DFT results

lead hafnium zirconium oxide Pb5Hf4ZrO15 (R-3), neutral point defect V_{O}, μ_O at the O-rich limit by r2SCAN meta-GGA => defect formation energy 5.53 eV
Ba3Ga4O6(AsO4)2 (P321) by r2SCAN meta-GGA => net moment 0.00 μB per atom
ZrTiCo4 (F-43m), interstitial H by r2SCAN meta-GGA => binding energy of one added H atom -0.15 eV, volume that one added H atom takes up 2.8 Å³, change of the cell's net moment with one H atom added 0.30 μB, net moment lost on adding one H atom -0.30 μB
Y15AuTi15MoO56 (R-3m) by r2SCAN meta-GGA => energy of formation -3.50 eV per atom
iron germanide Fe7Ge4 (R-3m) by r2SCAN meta-GGA => energy of formation 0.04 eV per atom
thallium bismuth selenide Tl3BiSe3 (R3m) by r2SCAN meta-GGA => shear modulus 7 GPa, Young's modulus 18 GPa
vanadium oxysulfate (Cc) by r²SCAN+U+rVV10 (remark: the magnetic order is undecided) => largest atomic moment 0.80 μB, magnetisation 0.15 T, lead of parallel spins over the best other order 0.0 meV per magnetic atom
intermetallic Ca2YPt2 (R-3) by r2SCAN meta-GGA => energy of formation -1.00 eV per atom
Mn8AlSi7N16 (I-4) by r2SCAN meta-GGA => theoretical band gap 0.00 eV
Ni8Zn3GeSi12 (F-43m) by r2SCAN meta-GGA => mean surface energy of the equilibrium shape 1.39 J/m², share of the equilibrium shape on its main form of face 61 %, flatness of the equilibrium shape 1, elongation of the equilibrium shape 1, sphericity of the equilibrium shape 0.92, formation energy of a 5 nm particle -0.177 eV per atom
Cs3Al2H3F6 (0001) surface (P63/mmc) by r²SCAN+rVV10 => semilocal electron affinity 0.39 eV, semilocal ionisation energy 5.82 eV
Cr4C3N (P-6m2), dilute Cu solute by r2SCAN meta-GGA => heat of solution of Cu 3.69 eV, heat of solution of Cu at saturation 3.69 eV, change of volume by one atom of Cu 2.2 Å³, excess of the heat at saturation over that from the element 0.00 eV